a 4-atom Cu cluster on bare α-Al2O3(0001), lowest form found, unreacted with the surface
functional: rev-vdW-DF2
remark: the same calculation in r2SCAN+rVV10 missed its lab check; the flat form isn't level
binding energy per atom against isolated adatoms (positive if bound): 1.26 eV
energy to detach one atom as an isolated adatom: 1.81 eV
energy per atom relative to the bulk metal: 1.27 eV
binding energy per atom against free atoms (positive if bound): 2.33 eV
energy to split into adsorbed clusters of 2 and 2 atoms: 0.84 eV